CuBe2GaSe4 (I-42m); HSE06+D3; net moment 0.0 μB per atom
KSnF3 (Pnma); HSE06; theoretical least direct gap 5.19 eV